Computed values

crystal & symmetry & case & theory & remark & electron band mass [m_e] \\
\hline
rhombohedral ordered In0.2Al0.8P0.8Sb0.2 & R3m, rhombohedral & +2% biaxial strain in the (0001) plane & HSE06 hybrid DFT & - & 0.36 \\
monoclinic ordered CaS0.8Se0.2 & C2/m, monoclinic & +1.5% shear strain between [001] and [010] & r2SCAN meta-GGA & doubtful & 0.42 \\
orthorhombic NaTlO & Pmmn, orthorhombic & - & AM05 & doubtful & 0.65 \\
rhombohedral lithium scandate & R-3m, rhombohedral & - & DFT (PBEsol) & - & 0.56 \\
triclinic C20H17ClN2O4 & P1, triclinic & - & r2SCAN+D3(BJ) & doubtful & 5.69 \\
monoclinic Ca5P8 & C2/m, monoclinic & +1% biaxial strain in the (001) plane & HSE06 hybrid DFT & - & 0.48 \\
orthorhombic ordered Mg0.2Hg0.4Zn0.4Te & Imm2, orthorhombic & - & r2SCAN meta-GGA & - & 0.08 \\
CuAgC4N6 & Amm2 & +2% biaxial strain in the (001) plane, other dimensions held & r2SCAN meta-GGA & - & 0.41 \\
orthorhombic lithium tantalate & Cmmm, orthorhombic & - & AM05 & - & 0.48 \\
C10H4Br2N4S4 & P21/c & at 4 GPa & TASK & - & 1.60 \\
orthorhombic strontium pyrotantalate & Cmc21, orthorhombic & +3% biaxial strain in the (001) plane, other dimensions held & DFT (PBEsol) & - & 0.74 \\
Cs2AgCoCl6 & P-3m1 & - & WC & doubtful & 2.15 \\